Computed values

## methylated amorphous SiO2 (a model of SiOCH), with 2.8 Si-CH3 and 1.4 OH per nm², reaction O-H* + HfCp2Me2 → O-Hf(C5H5)2Me* + CH4 (HfCp2Me2 = bis(cyclopentadienyl)dimethylhafnium), 1.45 nm² cell, gas at 10 Pa
transition-state theory on HSE06-D3(BJ)//r²SCAN+rVV10 results
remark: not checked against measurements; one patch of a glass that a learned potential made; the slab may have a lower form
Arrhenius activation energy for desorption of the gaseous product at 250 °C: 0.07 eV
decadic logarithm of the rate constant for release of the gaseous product from the surface in s⁻¹ at 250 °C: 11.8